{"compound": "HfNb2Re", "space_group": "Immm, No. 71", "system": "(103)-oriented surface", "method": "r²SCAN", "surface energy [J/m^2]": 2.70}
{"compound": "B-niobium pentoxide", "system": "S interstitial defect (S_i)", "method": "the study of a defect (r2SCAN, against HSE06's band edges)", "ΔEf of the defect at midgap under optimal growth conditions for its formation [eV]": -0.29, "interstitial formation energy at mid-gap (elemental reference) [eV]": -0.29}
{"compound": "Co2AlSn", "space_group": "Fm-3m", "method": "r²SCAN", "largest site-resolved magnetic moment [Bohr magnetons]": 0.87, "saturation magnetisation μ_0M_s [T]": 0.32, "magnitude of the spin polarization at the Fermi level [%]": 25, "energy by which FM order is favored over the best competing order [meV per magnetic atom]": 56}
{"compound": "TmMoO4", "space_group": "P-1, No. 2", "method": "r²SCAN", "volume per atom [Å3/atom]": 12.6}
{"compound": "Ta3Te4", "space_group": "P63/m, No. 176", "method": "r²SCAN", "volume per atom [Å3/atom]": 26.2}
{"compound": "LaNb3O9", "space_group": "C2/m", "method": "HSE06", "E_form [eV per atom]": -2.97}
{"compound": "V4MoMn", "space_group": "P4/mmm, No. 123", "method": "r²SCAN", "volume per atom [Å3/atom]": 13.4}
{"compound": "BaCd11", "space_group": "I41/amd, No. 141", "system": "(112)-oriented surface", "method": "r²SCAN", "surface energy [J/m^2]": 0.73}
{"compound": "Zn2GeSe4", "space_group": "I-42m, No. 121", "method": "HSE06", "theoretical band gap [eV]": 2.55}
{"compound": "Hf3SnO8", "space_group": "P1, No. 1", "system": "(1-10)-oriented surface, against: InP", "method": "band alignment (HSE06, as a correction to r2SCAN)", "remark": "from the mean of two faces 0.4 eV apart; a learned potential puts a cut that couldn't be used 0.28 J/m² lower", "conduction-band discontinuity ΔEC with respect to InP (HSE06 hybrid functional) [eV]": 2.41, "HSE06 valence band offset (hole barrier) from InP [eV]": 1.58, "minimum carrier injection barrier from InP at the lowest-energy surface in HSE06 [eV]": 1.58}
{"compound": "CaZn2F6", "space_group": "Pbcn, No. 60", "system": "ion: Mn2+", "method": "r2SCAN+U, scaled to measurement", "r2SCAN+U-derived photon energy of Mn(II) emission [eV]": 2.253}
{"compound": "Zn3BeO4", "space_group": "I-42m, No. 121", "method": "r²SCAN", "m*_DOS,e [m_e]": 0.29, "hole density-of-states effective mass [m_e]": 3.10, "smallest splitting between the lowest and next conduction bands near the conduction band minimum [eV]": 3.91, "effective electron mass mn* in the direction of lowest mass [m_e]": 0.29, "heaviest principal electron mass [m_e]": 0.30, "abs(Ec↑ − Ec↓) [eV]": 0.00}
{"compound": "Sr3CdO4", "space_group": "Pm-3m, No. 221", "method": "r2SCAN+rVV10", "net magnetization [μB per atom]": 0.00}
{"compound": "TaFeSi2", "space_group": "Immm, No. 71", "method": "r²SCAN", "mean formation energy of a set of vacancies [eV]": 1.32}
{"compound": "AgIn3As2Te2", "space_group": "P-4m2", "method": "HSE06", "hole Fermi surface complexity factor (HSE06)": 0.6, "minimum effective mass of holes over all directions at the HSE06 level [m_e]": 0.32, "largest eigenvalue of the HSE06 hole effective mass tensor [m_e]": 0.62, "smallest HSE06 direct gap between the top two valence bands near the band edge [eV]": 0.11, "assured p-type complexity factor at the HSE06 level": 0.6, "assured m*_DOS,h (HSE06) [m_e]": 0.28}
{"compound": "TaPd12In3", "space_group": "P4/mmm, No. 123", "system": "(112)-oriented surface", "method": "r²SCAN", "surface energy [J/m^2]": 1.62}